Heusler HfNi2Ga by WC => N(E) within ~0.2 eV of EF 0.703 states/eV per atom, average electron speed at the Fermi level 3.619 10⁵ m/s
Ge3Si2C (P3m1), -1% biaxial strain in the (10-10) plane by DFT (PBEsol) => N(E) within ~0.2 eV of EF 0.089 states/eV per atom, strain energy 2.263 meV per atom, mean in-plane stress σ∥ (positive = tensile) -2.048 GPa
PbNb2O6 (C2/m, #12), +3% biaxial strain parallel to (001) by DFT (PBEsol) => calculated bandgap energy 2.34 eV
FrPtF6 (R-3m), -1% biaxial strain in the (0001) plane by HSE03 (remark: doubtful: the cell isn't fully relaxed) => lowest Γ-point phonon frequency excluding acoustic modes (imaginary reported as negative) -354.0 cm-1
SrCuPtGa2 (I-4m2, #119) by r2SCAN+SOC => N(E) within ~0.2 eV of EF 0.475 states/eV per atom
Cs2KRbAu2P2 (Pm, #6) by SevenNet-l3i5 (machine-learned potential) => lowest Γ-point phonon frequency excluding acoustic modes (imaginary reported as negative) 34.28 cm-1
Al3Sn (Pm-3m, #221) by DFT (LDA) => N(E) within ~0.2 eV of EF 0.406 states/eV per atom
HgAlTeI (P3m1, #156) by WC (remark: doubtful) => effective mass of electrons 0.19 mₑ
Ta4Nb2C3 (P31m, #157) by SevenNet-l3i5 (machine-learned potential) => ΔEf -0.60 eV per atom
Ag3AlGa2Se6 (C2, #5) by DFT (r2SCAN) => ΔEf -0.57 eV per atom
Co2Ni2GeTi (P4mm, #99) by MACE-MPA-0 (machine-learned potential) (remark: doubtful: it relaxed to a cell whose proportions differ from the given one's by over 8%) => lowest Γ-point phonon frequency excluding acoustic modes (imaginary reported as negative) 122.8 cm-1
Mo8Al3B (P422, #89) by DFT (PBEsol) => mean atomic volume 14.3 A^3/atom
MgYNO (P4/mmm, #123) by HSE12s => calculated bandgap energy 2.34 eV
La2Ge2S (R-3m, #166) by DFT (PBEsol) (remark: without LO-TO splitting) => highest phonon wavenumber at q = 0 (without LO–TO splitting) 232 cm-1
ScPdGe (P-62m) by hybrid DFT (HSE06) => mean atomic volume 17.1 A^3/atom
Ba2ZrTiO6 (Fm-3m, #225) by DFT (PBEsol) (remark: doubtful: two programs disagree under PBEsol) => ε(0) 115.3
SnZnSe2 (P63mc, #186) by rev-vdW-DF2 => mean atomic volume 28.7 A^3/atom
Sc6Ga2N (Fm-3m, #225), +1% biaxial strain parallel to (001) by DFT (r2SCAN) => N(E) within ~0.2 eV of EF 0.930 states/eV per atom, strain energy 1.686 meV per atom, mean in-plane stress σ∥ (positive = tensile) 1.416 GPa
NaAlO2 (P63/mmc, #194), in the unit cell of AgAlO2 by DFT (PBEsol) => avg. NN distance rNN 1.964 Å, ⟨d⟩ from the Na site to its 2 NNs 2.070 Å
MnPbAl2 (I4/mmm, #139) by DFT (r2SCAN) => mean atomic volume 19.0 A^3/atom
Na2AgAsTe4 (I-4, #82) by rev-vdW-DF2 => ΔEf -0.26 eV per atom
In2Te5 (I4/m, #87), -4.5% biaxial strain parallel to (001) by DFT (r2SCAN) => lowest Γ-point phonon frequency excluding acoustic modes (imaginary reported as negative) 43.57 cm-1, average electronic part of the relative permittivity 13.63, orientationally averaged refractive index in the long-wavelength limit 3.691
Cs2HgClBr3 (Immm, #71) by DFT (PBEsol) => calculated bandgap energy 1.19 eV
Be3ZnS3Se (P3m1, #156) by mBJ => orientationally averaged effective hole mass (harmonic average) 0.642 mₑ
TaNi2Ga (P4/mmm, #123) by DFT (PBEsol) => elastic stiffness constant C13 176.4 GPa, elastic stiffness constant C33 262.5 GPa, elastic stiffness constant C44 124.9 GPa, direction-averaged ωp 6.235 eV, free-carrier plasma energy in the ab plane 6.692 eV, bare c-axis plasma frequency ωp,c 5.201 eV
wurtzite BAs (P63mc), +0.5% biaxial strain in the (10-10) plane by DFT (PBEsol) => strain energy 0.748 meV per atom, mean in-plane stress σ∥ (positive = tensile) 1.813 GPa
K2LuAlO4 (P2/m, #10) by DFT (PBEsol) => mean atomic volume 13.2 A^3/atom
Cd2PbS3 (P63mc, #186) by PET-OMat-S (machine-learned potential) (remark: without LO-TO splitting) => highest phonon wavenumber at q = 0 (without LO–TO splitting) 278 cm-1
LaYSeS (Cm, #8) by DFT (PBEsol) => N(E) within ~0.4 eV of EF 0.464 states/eV per atom
In4P3Sb (R3m) by GFN1-xTB (tight binding) => mean atomic volume 28.2 A^3/atom
Sr2Zn4AlInSi2 (C2, #5) by AM05 => mean atomic volume 19.9 A^3/atom
Sr2InSi (C2) by MACE-MPA-0 (machine-learned potential) => mean atomic volume 32.1 A^3/atom